DFT results

1. MoAu2O4 (space group C222): DFT-HSE06 theoretical direct gap E_g^dir 0.63 eV, theoretical band gap with SOC 0.55 eV
2. Hg2Sb2O7 (mercury pyroantimonate) (space group C2/c): DFT-r2SCAN crystallographic density D_x 8.94 g/cm³, decomposition energy (negative if stable) 19 meV per atom, cohesive energy 3.52 eV/atom